Computed values

When a Ga atom (bonded to 5 O; 3.12 Å from the defect) at interstitial H (charge -1; as H on metal; nearest metals Ga at 1.7 Å, In at 2.1 Å, Ga at 2.5 Å, Ga at 3.1 Å and Ga at 3.4 Å) in amorphous In-Ga mixed oxide with a molar In-to-Ga ratio of 1:2 is calculated with DFT (r2SCAN) (remark: not checked against measurements; a learned potential made the glass; usually not the lowest form at this charge; without the cell's charged background, about 0.2 eV higher per unit of positive charge; with the core hole its sign may differ), the initial-state Ga 1s core-level binding energy shift relative to the Ga average in the defect-free film is 0.40 eV and the initial-state contribution to the Ga 1s binding energy shift, referenced to the same atom with no defect present is 0.06 eV.
We ran DFT (r2SCAN) on a Ga atom (neighbours O at 1.81, 1.87 and 1.87 Å; H at 1.56 Å; nearest metal Ga at 3.04 Å; 1.56 Å from the defect) at an O vacancy holding one H (charge -1; as H on metal; the missing O was bonded to 2 In and 2 Ga; nearest metals Ga at 1.8 Å, In at 2.3 Å, In at 2.6 Å, Ga at 3.4 Å and Ga at 3.5 Å) in amorphous In-Ga mixed oxide with a molar In-to-Ga ratio of 3:1 (remark: not checked against measurements; a learned potential made the glass; the structure isn't a minimum in HSE06; it may ionize in a larger cell; metals trap two of the electrons, and in HSE06 such forms are almost never as stable as charge +1; includes a lasting rearrangement of the glass; without the cell's charged background, about 0.2 eV higher per unit of positive charge; with the core hole its sign may differ) and found that its initial-state Ga 1s core-level binding energy shift relative to the Ga average in the defect-free film is -0.03 eV and its initial-state contribution to the Ga 1s binding energy shift, referenced to the same atom with no defect present is 0.08 eV.
We ran DFT (r2SCAN) on a Ga atom (bonded to 5 O; to 6 O without the defect; 3.73 Å from the defect) at an O vacancy (charge 0; the missing O was bonded to 3 In and 1 Ga; nearest metals Ga at 1.6 Å, In at 1.8 Å, In at 2.6 Å, In at 2.7 Å and Ga at 3.2 Å) in In-Ga-Zn oxide (amorphous, 1:4:1 metal atomic ratio) (remark: not checked against measurements; a learned potential made the glass; with the core hole its sign may differ) and found that its initial-state Ga 1s core-level binding energy shift relative to the Ga average in the defect-free film is 0.05 eV and its initial-state contribution to the Ga 1s binding energy shift, referenced to the same atom with no defect present is 0.19 eV.
We ran DFT (r2SCAN) on a Ga atom (bonded to 4 O; 2.88 Å from the defect) at an O vacancy with one H 2.6 Å away (charge -1; as H on metal; the missing O was bonded to 3 In and 1 Zn; the metals nearest to the vacant site are In at 1.8 Å, Zn at 2.3 Å, In at 2.3 Å, In at 2.6 Å and Zn at 2.8 Å) in In-Ga-Zn oxide (amorphous, 2:1:3 metal atomic ratio) (remark: not checked against measurements; a learned potential made the glass; it may ionize in a larger cell; metals trap two of the electrons, and in HSE06 such forms are almost never as stable as charge +1; without the cell's charged background, about 0.2 eV higher per unit of positive charge; with the core hole its sign may differ) and found that its initial-state Ga 1s core-level binding energy shift relative to the Ga average in the defect-free film is 0.14 eV and its initial-state contribution to the Ga 1s binding energy shift, referenced to the same atom with no defect present is 0.02 eV.